Nb₄N₃ (I4/mmm), Cl bound to the Nb vacancy, lowest-energy Nb site, Cl coordinated by 5 Nb and 8 N, vacancy formation energy included, Cl referenced to Cl₂ gas and Nb to the pure element by r²SCAN (remark: not checked against measurements) -> solution energy (without zero-point energy) 1.37 eV, solution energy (with zero-point energy) 1.41 eV
bare bixbyite In2O3(111), surface O atom (bonded to 3 In, and to C of the adsorbate; 0.2 Å above the adsorbate-free surface's top heavy atom) beside intact adsorbed hexafluoroacetylacetone (enol), coverage 0.56 per nm² by PBEsol ΔSCF on r2SCAN+rVV10 geometries (remark: its lab check passed, but had no case like this) -> core-level O 1s binding energy (from the vacuum level of the adsorbate-free surface, calibrated to one measured line) 536.61 eV, core-level O 1s binding-energy shift (relative to the substrate's own line) 1.50 eV